First-principles data

Formula, Symmetry, System, Method, Remark, Result
amorphous HfO2 with 6.7 OH per nm², -, "reaction O-[C4H12NSi]* + HfI4 → O-HfI3* + [C4H12NSi]I at a full inhibitor layer of bis(dimethylamino)dimethylsilane (bound by SiMe2(NMe2)2 + H* → SiC4H12N* + C2H7N; 1.7 per nm²), 1.19 nm² cell, gas at 10 Pa", transition-state theory on ωB97M-V//r2SCAN+rVV10, not checked against measurements; an unconfirmed saddle; one patch of a glass that a learned potential made; with estimated vibrations, "log10(r_net / s⁻¹) per site at 150 °C, competing reactions neglected -14.7; log10(r_net / s⁻¹) per site at 250 °C, competing reactions neglected -12.4; log10(r_net / s⁻¹) per site at 350 °C, competing reactions neglected -10.8"
bixbyite In2O3, Ia-3, "Fe migration by the vacancy mechanism, path: the lowest for long-range travel, on In's site, paired with a vacancy of In, charge -3", hybrid DFT (HSE06), a rival form or path lies close; not checked against measurements, migration volume ΔV_m = ∂E_m/∂P 0.0 Å3